Compound; Case; Functional; Shortest adsorbate–surface N–Ta distance [Å]; Shortest adsorbate–surface H–Ta distance [Å]; Shortest adsorbate–surface Si–C distance [Å]; Largest change in silicon-hydrogen bond length on adsorption [Å]; Largest change in silicon-nitrogen bond length on adsorption [Å]; Largest change in carbon-nitrogen bond length on adsorption [Å]
DMAS on bare TaC(100); 0.78 intact molecules per nm²; r²SCAN+rVV10; 2.43; 1.98; 1.83; 0.227; 0.093; 0.030